Crystal & System & Functional & Remark & Initial-state ΔBE(O 1s) vs. the O mean in the defect-free film [eV] & ΔE$_{B}$(O 1s, initial state) with respect to the same site in the defect-free cell [eV] \\
\hline
amorphous InGaZnO4 of low density (5.24 g/cm³) & O atom (bonded to 2 In, 1 Ga and 1 Zn; 3.83 Å from the defect) at an O vacancy holding one H (charge -1; as H on metal; the missing O was bonded to 2 In and 1 Ga; nearest metals Ga at 1.8 Å, In at 2.2 Å, In at 2.5 Å, Ga at 3.2 Å and In at 3.5 Å) & r2SCAN meta-GGA & not checked against measurements; a learned potential made the glass; metals trap two of the electrons, and in HSE06 such forms are almost never as stable as charge +1; includes a lasting rearrangement of the glass; without the cell's charged background, about 0.2 eV higher per unit of positive charge; with the core hole its sign may differ & 0.19 & -0.33 \\